Simulation summary

According to DFT (r2SCAN), ScRh3B in Pm-3m has an intraband plasma frequency Ωp of 3.7 eV, a vF,rms of 0.33 ×10⁶ m/s, an electron–phonon coupling-weighted log-average phonon energy ħω_log of 17 meV, an α²F(ω)/ω-weighted RMS phonon energy of 24 meV, an electron-phonon coupling constant λ times mean square phonon energy of 190 meV² and a phonon energy at which the cumulative electron-phonon coupling λ(ω) reaches half its total of 16 meV.

According to DFT (r2SCAN), Nb7B4C4 in Immm has a ħω_p,a of 4.6 eV, a plasma frequency along the b axis of 4.3 eV and a plasma energy along the c axis of 1.9 eV.

According to DFT (r2SCAN), Sr₁₀Si₁₀O in Immm, #71 has an intraband plasma frequency Ωp of 1.6 eV, a vF,rms of 0.32 ×10⁶ m/s, an electron–phonon coupling-weighted log-average phonon energy ħω_log of 8.4 meV, an α²F(ω)/ω-weighted RMS phonon energy of 12 meV, an electron-phonon coupling constant λ times mean square phonon energy of 190 meV² and a phonon energy at which the cumulative electron-phonon coupling λ(ω) reaches half its total of 7.0 meV.

At the DFT (r2SCAN) level, Ti₂SbP in P6₃/mmc, #194 shows an intraband plasma frequency Ωp of 2.3 eV, a vF,rms of 0.33 ×10⁶ m/s, a total DOS at the Fermi level (both spins) of 0.32 per eV per atom, an electron–phonon coupling constant λ of 0.14, an electron–phonon transport coupling constant λtr of 0.15 and a λtr-weighted median phonon energy of 28 meV.

According to DFT (r2SCAN), InRh₂La₂ in P4/mbm, #127 has a ħω_p,a of 2.4 eV and a plasma energy along the c axis of 3.4 eV.

At the DFT (r2SCAN) level, CsCl-type InPd shows an intraband plasma frequency Ωp of 8.0 eV, a vF,rms of 1.18 ×10⁶ m/s, a total DOS at the Fermi level (both spins) of 0.31 per eV per atom, an electron–phonon coupling constant λ of 0.49, an electron–phonon transport coupling constant λtr of 0.61 and a λtr-weighted median phonon energy of 7.8 meV.

At the DFT (r2SCAN) level, PdLaSi in I4₁md, #109 shows an intraband plasma frequency Ωp of 3.1 eV, a vF,rms of 0.37 ×10⁶ m/s, a total DOS at the Fermi level (both spins) of 0.61 per eV per atom, an electron–phonon coupling constant λ of 0.71, an electron–phonon transport coupling constant λtr of 0.75 and a λtr-weighted median phonon energy of 13 meV.

At the DFT (r2SCAN) level, GaCaN in P4/nmm, #129 shows an intraband plasma frequency Ωp of 4.2 eV, a vF,rms of 0.88 ×10⁶ m/s, a total DOS at the Fermi level (both spins) of 0.14 per eV per atom, an electron–phonon coupling constant λ of 0.29, an electron–phonon transport coupling constant λtr of 0.23 and a λtr-weighted median phonon energy of 14 meV.

According to DFT (r2SCAN), InSb-IV in Cmcm, #63 has an intraband plasma frequency Ωp of 6.4 eV, a vF,rms of 1.07 ×10⁶ m/s, an electron–phonon coupling-weighted log-average phonon energy ħω_log of 7.0 meV, an α²F(ω)/ω-weighted RMS phonon energy of 9.1 meV, an electron-phonon coupling constant λ times mean square phonon energy of 76 meV² and a phonon energy at which the cumulative electron-phonon coupling λ(ω) reaches half its total of 7.1 meV.

According to DFT (r2SCAN), Ca4In2N in I41/amd has an intraband plasma frequency Ωp of 2.6 eV, a vF,rms of 0.45 ×10⁶ m/s, a total DOS at the Fermi level (both spins) of 0.31 per eV per atom, an electron–phonon coupling constant λ of 0.23, an electron–phonon transport coupling constant λtr of 0.24 and a λtr-weighted median phonon energy of 10 meV.

At the DFT (r2SCAN) level, SnZnCa in P6₃mc, #186 shows an intraband plasma frequency Ωp of 1.6 eV, a vF,rms of 0.54 ×10⁶ m/s, an electron–phonon coupling-weighted log-average phonon energy ħω_log of 13 meV, an α²F(ω)/ω-weighted RMS phonon energy of 16 meV, an electron-phonon coupling constant λ times mean square phonon energy of 21 meV² and a phonon energy at which the cumulative electron-phonon coupling λ(ω) reaches half its total of 13 meV.

According to DFT (r2SCAN), NbInS₂ in P6̄m2, #187 has an intraband plasma frequency Ωp of 3.1 eV, a vF,rms of 0.43 ×10⁶ m/s, an electron–phonon coupling-weighted log-average phonon energy ħω_log of 9.7 meV, an α²F(ω)/ω-weighted RMS phonon energy of 20 meV, an electron-phonon coupling constant λ times mean square phonon energy of 290 meV² and a phonon energy at which the cumulative electron-phonon coupling λ(ω) reaches half its total of 10 meV.